{"compound": "TiNbPtSi3", "space_group": "Amm2", "method": "vdW-DF3-opt1", "density of states within about 0.2 eV of the Fermi level [states/eV per atom]": 0.486}